DFT results

lanthanum metaphosphate (LaP3O9) (space group C222_1) by HSE06 hybrid DFT => calculated widest band gap in the vicinity of the Fermi level 7.560 eV, calculated E_LUMO − E_HOMO 7.560 eV
MgZnAl4O8 (space group F-43m), neutral oxygen-site vacancy (next to 3 Al and 1 Zn), 28-atom supercell by DFT (PBE) => calculated widest band gap in the vicinity of the Fermi level 2.696 eV, calculated E_LUMO − E_HOMO 2.696 eV
ordered W0.5Mo0.5Si2(100) slab (space group C2/m), slab thickness = 12.1 Å by PET-MAD-S 1.6 (machine-learned potential) => surface energy σ 2.4 J/m²
In3GaSe3S (space group Pm), two-dimensional (2D) nanosheet, 1-layer slab by r2SCAN+D3(BJ) => m_e* 0.20 mₑ
t-tellurium(0001) slab, slab thickness = 13.9 Å by DFT (PBE) => surface energy σ 0.5 J/m²
wurtzite mercuric telluride(10-10) slab, slab thickness = 4.0 Å by HSE06 hybrid DFT => E_vac − E_VBM 5.4 eV; vs experiment: HgTe (F-43m): ionisation energy 5.5 eV (photoelectric threshold)
TaPtAl2(010) slab (space group Pmc2_1), slab thickness = 11.3 Å by r2SCAN meta-GGA (remark: doubtful: it includes the strain energy of another functional's geometry) => surface energy σ 2.4 J/m²
rock-salt calcium telluride (space group Fm-3m), neutral calcium-site vacancy, Te-rich case, periodic cell with 32 atoms by r2SCAN+D3(BJ)-ATM => defect formation enthalpy ΔH_f 2.3 eV
aluminum arsenide (AlAs), (001) surface slab, ~8 Å thick, outermost Al replaced by In by DFT (PBEsol) => nearest-neighbor distance averaged over all atoms 2.628 Å, thickness between the outermost atoms 5.531 Å, distance from a substituted site to the nearest host atom in the film 2.628 Å
B2 ScAg (space group Pm-3m), neutral Ag vacancy, 32-atom cell, Sc-rich by DFT (PBE) (remark: doubtful: it includes the strain energy of another functional's geometry) => defect formation enthalpy ΔH_f 0.9 eV
Li4Zn4AsP3 (space group P-43m) by DFT-LDA => birefringence (n_e − n_o) 0.000
TiTaAlC (space group P-3m1), neutral C vacancy (next to 6 Ta), 32-atom cell, from the pure elements by DFT (PBE) (remark: doubtful: it includes the strain energy of another functional's geometry) => defect formation enthalpy ΔH_f 2.7 eV
TiSSe (space group P-3m1), neutral selenium-on-sulfur antisite defect, 24-atom cell, chemical potentials of the pure elements by PBE+D3(BJ) => defect formation enthalpy ΔH_f 0.4 eV
TiCrC2 (space group R-3m), (11-20) surface, 7.3 Å film by DFT (PBEsol) (remark: doubtful) => nearest-neighbor distance averaged over all atoms 1.964 Å, geometric slab thickness excluding atomic radii 6.008 Å, closest atom–atom distance 1.850 Å
BiSbTe3, two-dimensional (2D) nanosheet by HSEsol => calculated widest band gap in the vicinity of the Fermi level 1.172 eV, calculated E_LUMO − E_HOMO 1.172 eV
W (space group Im-3m), neutral W interstitial, 32-atom cell by DFT (PBE) => electronic DOS in a window of about ±0.4 eV centered on the Fermi energy 0.545 states/eV per atom
MnFeNi2 (space group I-4m2), (100) surface, 5.2 Å film by DFT-LDA (remark: not the ground state; doubtful) => electronic DOS in a window of about ±0.2 eV centered on the Fermi energy 1.277 states/eV per atom, electron spin polarization in an energy window around E_F -39.73 %, maximum site-projected spin moment 3.358 μ_B
InBiTaSbO8 (space group Cm) by DFT (PBEsol) => formation energy per atom -1.9 eV per atom
Zr3CN2(10-10) slab (space group P-3m1), slab thickness = 5.6 Å by DFT (PBEsol) => workfunction 3.6 eV
Cd3F2Br4(100) slab (space group I4/mmm), slab thickness = 12.2 Å by PBE+D4 => E_vac − E_VBM 7.1 eV
GeSb2SeTe3 (space group R3m) by DFT-LDA (remark: doubtful: it includes the strain energy of another functional's geometry) => formation energy per atom -0.1 eV per atom
InBAs2(11-20) slab (space group P3m1), slab thickness = 3.8 Å by DFT (PBEsol) => electron affinity χ 4.3 eV
Cu2AgTaSe4 (space group P-42m), tin-for-tantalum substitution, 1 out of 4 by DFT-LDA (remark: doubtful: it includes the strain energy of another functional's geometry) => ΔE_sub 3.4 eV
GaInAlN3 (space group C2/m) by DFT (PBEsol) => closest atom–atom distance 2.060 Å